Task: estimate the r²SCAN on HSE06 geometries result for a mercury-for-gallium substitution in α-GaN (charge +1, spin 1, about Cs symmetry, nucleus: Ga with 4 N at 1.93 to 1.95 Å, 3.91 Å from the atom with the most spin, mean of 2 alike) (remark: the isotropic part lacks core polarization; in a test radical the isotropic part was over 25% off the all-electron value).
Answer: isotropic hf interaction constant a of ⁶⁹Ga -19.2 MHz and ⁶⁹Ga anisotropic hyperfine parameter b (A∥ = a + 2b) 1.13 MHz